Calculated properties

1. cubic Sr2ErReO6 (space group Fm-3m): DFT-r2SCAN sizes of spin moments without 4f moments (with spin-orbit coupling, Re) 0.89 μB, net spin moment without 4f moments (with spin-orbit coupling) 1.94 μB per formula unit
2. monoclinic K2TlCu2Cl6 (space group C2/m): r2SCAN+U+rVV10 nearest neighbours (Cu–Cl) 2.19 Å, nearest neighbours (Tl–Cl) 3.09 Å, nearest neighbours (K–Cl) 3.12 Å
3. tetragonal ordered Hf0.5Ti1.5Zn (space group P4mm): DFT-r2SCAN bulk modulus 120 GPa
4. hexagonal antiperovskite Ba3SbN (space group P63/mmc): r2SCAN+rVV10 distance to the next valence band 0.15 eV